Simulation summary

- cubic Ba<sub>2</sub>TiSnO<sub>6</sub> (Fm-3m): B3LYP calculated band gap 4.9 eV
- Ti3TaAl2N2 (P-3m1), -1.5% uniaxial strain along [11-20]: DFT-r2SCAN lattice constant a 2.967 Å, lattice constant c 27.82 Å, density 6.423 g/cm³, mean distance to the nearest neighbour 2.279 Å, shortest distance from Al to its first shell of neighbours 2.813 Å, longest distance from Al to its first shell of neighbours 2.967 Å
- orthorhombic SrTaNO<sub>2</sub> (Pmc2<sub>1</sub>): WC calculated band gap 1.2 eV [lab value: SrTaNO2 (perovskite, I4/mcm): optical gap 2.1 eV (powder, from absorption onset wavelength, diffuse reflectance)]
- cubic Ba<sub>2</sub>UMnS<sub>6</sub> (Fm-3m), uniaxial [110] strain of +1.5%, laterally clamped: LDA+U largest spin moment on one atom 4.140 μB
- C15 UAl<sub>2</sub>, +2.4% uniaxial strain parallel to [001]: DFT (LDA) calculated band gap 0.0 eV [lab value: unstrained UAl2 (Fd-3m): band gap 0 eV (a metal, no gap)]
- rhombohedral FeMn<sub>3</sub>Ni<sub>3</sub> (R3m), -1.6% uniaxial strain parallel to [0001]: DFT-r2SCAN lattice constant a 2.450 Å, lattice constant c 41.41 Å, density 9.180 g/cm³, mean distance to the nearest neighbour 2.391 Å, shortest distance from Fe to its first shell of neighbours 2.336 Å, longest distance from Fe to its first shell of neighbours 2.467 Å
- β-brass (CuZn), +1.5% (111) biaxial strain: DFT (LDA) (remark: without LO-TO splitting) top optical phonon 243 cm⁻¹
- IrPtGe2Si2 (R-3m): DFT-PBEsol density of states within about 0.2 eV of the Fermi level 0.213 states/eV per atom